* Ni(iPr-amd)2 adsorbed on Ni-terminated δ-Ni2Si(100) (axes b < a < c), iPr-amd: N,N'-diisopropylacetamidinate: rev-vdW-DF2 shortest adsorbate-to-substrate N–Ni bond distance 1.96 Å, longest C-C bond length in the adsorbate 1.54 Å, d_max(Ni-N) within the adsorbate 2.01 Å, d_max(C-N) within the adsorbate 1.50 Å
* ZrCp(NMe2)3 adsorbed on bare Ni(111), associative (non-dissociative) adsorption at 1.20 nm⁻²: rev-vdW-DF2 shortest N(adsorbate)-Ni(surface) bond length 2.06 Å